At the the study of adsorption in HSE06 (starting from r2SCAN's structures) level, a (110)-oriented thortveitite-type Cd2V2O7 surface shows an Ead of H using HSE06 of -0.33 eV.

According to the study of adsorption in HSE06 (starting from r2SCAN's structures), a (10-1)-oriented Ca2AuSi2 surface [No. 12] has an Ead of H using HSE06 of -0.515 eV, a CO adsorption energy (HSE06) of -1.23 eV and a HSE06 adsorption energy difference E_ads(H) − E_ads(CO) of 0.71 eV.

At the the study of adsorption in HSE06 (starting from r2SCAN's structures) level, a (110)-oriented Ti3P-type Ta3Ge surface shows an Ead of H using HSE06 of -1.00 eV, an Ead of N using HSE06 of -1.79 eV and a difference in adsorption energies (H minus N) at the HSE06 level of 0.79 eV.

According to the study of adsorption in HSE06 (starting from r2SCAN's structures), a (1-12)-oriented Li3Ni4SbO8 surface [No. 2] (slab: large) has an Ead of H using HSE06 of 0.82 eV.

At the the study of adsorption in HSE06 (starting from r2SCAN+rVV10's structures) level, a (010)-oriented CsSnSe3 surface [No. 2] (remark: at this coverage) shows an Ead of H using HSE06 of 0.99 eV.

At the the study of adsorption in HSE06 (starting from r2SCAN's structures) level, a (10-11)-oriented Rh4AlSi3 surface [No. 146] shows an Ead of H using HSE06 of -0.11 eV.

At the the study of adsorption in HSE06 (starting from r2SCAN's structures) level, a (001)-oriented Hf2GaSb3 surface [No. 115] shows an Ead of H using HSE06 of -0.05 eV.

According to the study of adsorption in HSE06 (starting from r2SCAN's structures), a (130)-oriented Zr3SiN surface [No. 63] has an Ead of H using HSE06 of -1.58 eV, an OH adsorption energy (HSE06) of -2.549 eV and a HSE06 adsorption energy difference E_ads(H) − E_ads(OH) of 0.96 eV.

According to the study of adsorption in HSE06 (starting from r2SCAN's structures), a (01-12)-oriented HfTi2C3 surface [No. 164] has an Ead of H using HSE06 of -0.81 eV, an Ead of N using HSE06 of -0.16 eV and a difference in adsorption energies (H minus N) at the HSE06 level of -0.65 eV.

According to the study of adsorption in HSE06 (starting from r2SCAN+rVV10's structures), a (110)-oriented Al2GeS surface [No. 122] has an Ead of H using HSE06 of -0.10 eV.

According to the study of adsorption in HSE06 (starting from r2SCAN's structures), a (103)-oriented SrCu2Si2 surface [No. 139] has an Ead of H using HSE06 of -0.55 eV, a CO adsorption energy (HSE06) of -0.81 eV and a HSE06 adsorption energy difference E_ads(H) − E_ads(CO) of 0.26 eV.

According to the study of adsorption in HSE06 (starting from r2SCAN's structures), a (112)-oriented Tl3BiTe surface [No. 129] (slab: large) has an Ead of H using HSE06 of 0.32 eV.

At the the study of adsorption in HSE06 (starting from r2SCAN's structures) level, a (100)-oriented Ti3TaC4 surface [No. 221] shows an Ead of H using HSE06 of -0.33 eV, an Ead of N using HSE06 of 0.17 eV and a difference in adsorption energies (H minus N) at the HSE06 level of -0.494 eV.

According to the study of adsorption in HSE06 (starting from r2SCAN's structures), a (001)-oriented Pd5Sn7 surface [No. 5] has an Ead of H using HSE06 of 0.07 eV, a CO adsorption energy (HSE06) of -0.725 eV and a HSE06 adsorption energy difference E_ads(H) − E_ads(CO) of 0.80 eV.

According to the study of adsorption in HSE06 (starting from r2SCAN's structures), a (10-14)-oriented HfTiN2 surface [No. 166] has an Ead of H using HSE06 of -0.37 eV, an OH adsorption energy (HSE06) of -1.665 eV and a HSE06 adsorption energy difference E_ads(H) − E_ads(OH) of 1.30 eV.

At the the study of adsorption in HSE06 (starting from r2SCAN's structures) level, a (111)-oriented NbWB surface [No. 63] shows an Ead of H using HSE06 of -1.184 eV.

At the the study of adsorption in HSE06 (starting from r2SCAN's structures) level, a (012)-oriented Ni4Ge3Si surface [No. 11] shows an Ead of H using HSE06 of -0.57 eV, a CH3 adsorption energy (HSE06) of -0.23 eV and a HSE06 adsorption energy difference E_ads(H) − E_ads(CH3) of -0.34 eV.

According to the study of adsorption in HSE06 (starting from r2SCAN's structures), a (111)-oriented Ru3Al2B2 surface [No. 65] has an Ead of H using HSE06 of -0.628 eV.

According to the study of adsorption in HSE06 (starting from r2SCAN+rVV10's structures), a (01-13)-oriented SbTe2 surface [No. 164] has an Ead of H using HSE06 of 0.20 eV.

According to the study of adsorption in HSE06 (starting from r2SCAN's structures), a (010)-oriented double perovskite La2NiTiO6 surface has an Ead of H using HSE06 of -0.24 eV.

At the the study of adsorption in HSE06 (starting from r2SCAN's structures) level, the (10-11) surface of AlB2-type TaB2 [P6/mmm] shows an Ead of H using HSE06 of -0.046 eV.

At the the study of adsorption in HSE06 (starting from r2SCAN's structures) level, a (11-20)-oriented Ta2Cr3Si surface [No. 194] shows an Ead of H using HSE06 of -1.244 eV.

According to the study of adsorption in HSE06 (starting from r2SCAN's structures), a (110)-oriented Ga2SiTe surface [No. 122] has an Ead of H using HSE06 of -0.27 eV.

According to the study of adsorption in HSE06 (starting from r2SCAN's structures), a (0001)-oriented beta-PrZnPO surface has an Ead of H using HSE06 of 1.75 eV.